First-principles data

formula & system & functional & Al-As Wiberg bond order (bond to the leaving group) & intrinsic atomic orbital charge on the central Al [e] & intrinsic atomic orbital charge on the leaving As [e] \\
\hline
initial intermediate of Al-As bond oxidation by Br2 in the AlAs cluster Al(OH)2(H2O)-AsH2 in water & 3 further explicit waters, etchant at 1 mol/L, multistep oxidation; at this point: with the bond whole and no new group other than water on the metal after the oxidant has split & ωB97M-V/SMD//B3LYP-D4 & 0.40 & 1.44 & 0.46 \\
third transition state of the Al-As cleavage reaction in the aqueous etching of AlAs by H3PO4 (modeled with the Al(OH)2(H2O)-AsH2 cluster) & 3 further explicit waters, etchant at 1 mol/L, a path on which the metal first binds the new group; at this point: H transfer & ωB97M-V/SMD//B3LYP-D4 & 0.66 & 1.33 & -0.05 \\
the first transition state in the aqueous cleavage of the Al-As bond of Al(OH)2(H2O)-AsH2 (a cluster model of AlAs) by HBr & 3 further explicit waters, etchant at 1 mol/L, its parts already together, direct path with no adduct; at this point: H transfer & ωB97M-V/SMD//B3LYP-D4 & 0.72 & 1.40 & -0.02 \\